DFT results

| compound | case | method | remark | quadrupole coupling C_Q of ¹⁷O [MHz] |
|---|---|---|---|---|
| amorphous InGaZnO4 (cooled at 270 K/ps) | O atom (bonded to 1 In, 1 Ga and 2 Zn; 3.70 Å from the defect) at an O vacancy (charge +2; the missing O was bonded to 1 In and 2 Zn; nearest metals Zn at 2.6 Å, Zn at 2.7 Å, In at 3.1 Å, Zn at 3.5 Å and Ga at 3.6 Å) | HSE06 on r2SCAN geometries | such values missed their lab check; a learned potential made the glass; includes a lasting rearrangement of the glass | 1.12 |